When the etch step (*Si)2SiF2 + HCl(g) → (*Si)SiClF2 + *SiH (HCl breaking the Si-Si back bond; once the site has reacted with 1 HF) on Si(111), with one H on each top Si atom (1.15 nm² cell) is calculated with rev-vdW-DF2//r2SCAN+rVV10 (remark: r2SCAN+rVV10 missed its lab check on barriers), the activation energy from the adsorbed state is 1.37 eV, the ETS relative to the separated reactants is 1.18 eV and the reverse activation energy is 1.76 eV.
We ran rev-vdW-DF2//r2SCAN+rVV10 on the reaction B(C2H5)3(g) → B(C2H5)2* + C2H5* (dissociative adsorption; B(C2H5)2 goes to the N atom and C2H5 to the Ga atom) at two top atoms that surface each other across a trough (bare Ga and bare N) on clean GaN (10-10) (1.32 nm² cell) (remark: r2SCAN+rVV10 missed its lab check on barriers) and found that its activation energy from the adsorbed state is 0.58 eV, its TS energy vs. separated reactants is -0.84 eV, its reverse activation energy is 0.78 eV and its maximum uphill energy along the reaction pathway, from any state to any later one is 0.58 eV.
We ran ωB97M-V//r2SCAN+rVV10 on the reaction [C2H3O2]* + Ru(EtCp)2 → EtCp* + [C2H3O2]Ru(EtCp)* (Ru(EtCp)2 = bis(ethylcyclopentadienyl)ruthenium) at a full inhibitor layer of acetic acid (bound by AcOH + OH* → C2H3O2* + H2O; 5.4 per nm²) on OH-terminated amorphous Al2O3 (7.2 OH nm⁻²) (1.11 nm² cell) (remark: not checked against measurements; crowded by its periodic images; from a constrained structure, not a true saddle; one patch of a glass that a learned potential made; the reference layer relaxed to a lower form; the slab has a lower form) and found that its activation barrier from the adsorbed state is 5.28 eV.
We ran RPBE//r2SCAN+rVV10 on the reaction imidazole → C3H3N2* + H* (by C-H scission) on bare W(110) surface (1.13 nm² cell) (remark: r2SCAN+rVV10 missed its lab check on barriers; a lower path may exist) and found that its activation barrier from the adsorbed state is 1.06 eV and its apparent activation energy relative to the separated reactants is 0.02 eV.
When the reaction SiCl3* + H* → SiCl2* + HCl(g) (elimination from an adsorbed fragment; the group's Cl leaves with the other site's H, and its Si atom bonds to that site) at neighbouring atoms of two dimers in one row (Ge-SiCl3 and Ge-H) on otherwise H-covered Si(001)-2×1 (2.36 nm² cell) is calculated with r2SCAN+rVV10 (remark: not checked against measurements), the energy barrier is 2.87 eV and the backward barrier from the adsorbed products is 1.18 eV.
We ran HSE06-D3(BJ)//r2SCAN+rVV10 on the reaction 2 Bi (top layer) → Bi2(g) + a dimer vacancy (desorption of a group V dimer) at the two atoms of one dimer (bare Bi and bare Bi) on clean Ge(001)-(2×1) with a top layer of Bi (2.56 nm² cell) (remark: not checked against measurements; for the first to leave a perfect terrace; no saddle was found) and found that its energy barrier is 5.23 eV.
When the reaction N-SiH2(NEt2)* + NH3 → N-SiH2(NH2)* + HNEt2 (co-reactant's ligand exchange; following N-H* + SiH2(NEt2)2 → N-SiH2(NEt2)* + HNEt2; the grafted Si is bonded to one NH of the surface) on β-Si3N4(0001) with 6.0 surface NH2 and 6.0 surface NH species per square nanometre (1.50 nm² cell) is calculated with rev-vdW-DF2//r2SCAN+rVV10 (remark: r2SCAN+rVV10 missed its lab check on barriers), the activation energy from the adsorbed state is 1.31 eV, the TS energy vs. separated reactants is 1.06 eV, the backward barrier from the adsorbed products is 1.26 eV and the maximum uphill energy along the full pathway through desorption, from any state to any later one is 1.31 eV.
When the reaction Mg(C5H5)2(g) → MgC5H5* + C5H5* (dissociative adsorption; MgC5H5 goes to the P atom and C5H5 to the Ga atom) at two bonded surface atoms (bare Ga and bare P) on clean GaP(110) (1.25 nm² cell) is calculated with r2SCAN+rVV10 (remark: this method missed its lab check on barriers; the saddle covers only part of the step), the activation energy from the adsorbed state is 1.24 eV, the TS energy vs. separated reactants is 0.03 eV, the reverse activation energy is 0.67 eV and the maximum uphill energy along the reaction pathway, from any state to any later one is 1.24 eV.
We ran RPBE//r2SCAN+rVV10 on the reaction Mg(C5H5)2(g) → MgC5H5* + C5H5* (dissociative adsorption; MgC5H5 goes to the As atom and C5H5 to the Al atom) at two bonded surface atoms (bare Al and bare As) on clean AlAs (110) (1.36 nm² cell) (remark: r2SCAN+rVV10 missed its lab check on barriers; the saddle covers only part of the step) and found that its activation energy from the adsorbed state is 0.23 eV and its TS energy vs. separated reactants is 0.26 eV.
We ran r2SCAN+rVV10 on the reaction C6H6N* + H2O → aniline + OH* at a full inhibitor layer of aniline (bound by aniline + OH* → C6H6N* + H2O; 4.2 per nm²) on Cu2O(100) with a bridging OH density of 5.6 nm⁻², as a model of the native oxide on Cu (1.43 nm² cell) (remark: this method missed its lab check on layers' densities and losses; a higher saddle may lie on the way; an unconfirmed saddle; the top comes before the co-reactant splits) and found that its activation barrier from the adsorbed state is 1.26 eV and its apparent activation energy relative to the separated reactants is 0.83 eV.
We ran r2SCAN+rVV10 on the etch step (*O)SiF3 + MeOH(g) → *OH + SiF3(OCH3)(g) (MeOH breaking the last Si-O back bond; once the site has reacted with 1 HF) on geminal-silanol-terminated α-quartz SiO2(0001) (9.7 OH nm⁻²) (1.44 nm² cell) (remark: this method missed its lab check on barriers) and found that its activation energy from the adsorbed state is 1.23 eV, its ETS (relative to separated reactants) is 0.54 eV, its backward barrier from the surface-bound products is 0.63 eV and its largest forward energy span between any two states of the reaction profile, including desorption is 1.23 eV.
We ran rev-vdW-DF2//r2SCAN+rVV10 on the reaction MoCp2H2 → C10H11Mo* + H* (by C-H scission, with further changes of bonds; MoCp2H2 = bis(cyclopentadienyl)dihydridomolybdenum) on clean (001) surface of C54-type TiSi2 (1.57 nm² cell) (remark: r2SCAN+rVV10 missed its lab check on barriers; a higher saddle may lie on the way; the adsorbed molecule has a nearly broken bond; the slab has a lower form) and found that its activation barrier from the adsorbed state is 0.39 eV.
When the reaction O-H* + AlMe2(OiPr) → O-AlMe(OiPr)* + CH4 (first ligand exchange) on hydroxylated hexagonal La2O3(0001) at a coverage of 10.0 OH per nm² (1.20 nm² cell) is calculated with RPBE//r2SCAN+rVV10 (remark: r2SCAN+rVV10 missed its lab check on barriers; a higher saddle may lie on the way), the activation energy from the adsorbed state is 0.79 eV, the TS energy vs. separated reactants is -0.26 eV and the backward barrier from the adsorbed products is 1.96 eV.
We ran RPBE//r2SCAN+rVV10 on the reaction AsH3(g) → AsH2* + H* (dissociative adsorption; AsH2 goes to the Si atom and H to the Ge atom) at the two atoms of one dimer (bare Si and bare Ge) on clean Si0.75Ge0.25(001)-(2×1) with ain-plane = a_Si (ε = −1.0%) (2.36 nm² cell) (remark: r2SCAN+rVV10 missed its lab check on barriers; one random arrangement of the alloy) and found that its activation energy from the adsorbed state is 0.69 eV, its TS energy vs. separated reactants is 0.30 eV and its reverse activation energy is 1.60 eV.
When the reaction MoOCl4 → MoOCl4* (between the inhibitors) at a full inhibitor layer of butanethiol (bound by BuSH → C4H9S* + ½ H2; 5.9 per nm²) on bare Mo(110) (1.54 nm² cell) is calculated with r2SCAN+rVV10 (remark: not checked against measurements; the adsorbed precursor is ionized, so this holds only at about one per cell; the inhibitors move aside, over an unknown barrier; the top may be a constrained point on the way into the layer), the activation barrier from the adsorbed state is 2.25 eV.
We ran optB88-vdW//r2SCAN+rVV10 on the reaction SiH3Cl → SiH3* + Cl* on p(2×2) asymmetric-dimer structure of clean Ge(100) (1.28 nm² cell) (remark: r2SCAN+rVV10 missed its lab check on barriers; a lower path may exist) and found that its activation barrier from the adsorbed state is 0.36 eV and its apparent activation energy relative to the separated reactants is -0.12 eV.